First-principles data

crystal & case & functional & remark & equilibrium trap charge state with E$_{F}$ at E$_{v}$ of a-InGaZnO$_{4}$ [e] & most stable charge state when E$_{F}$ lies at the CBM of a-InGaZnO$_{4}$ [e] \\
\hline
N replacing O near the interface of an amorphous SiO$_{2}$ layer on amorphous InGaZnO$_{4}$ & site with 1 In, 1 Si and 1 Zn neighbors in amorphous SiO$_{2}$, 0.3 Å away from interface 1 & TASK & one site in one model; shallow levels aren't counted; includes a wider rearrangement of the stack; a more oxidized form may be more stable; its depth differs with its charge & 5 & -1 \\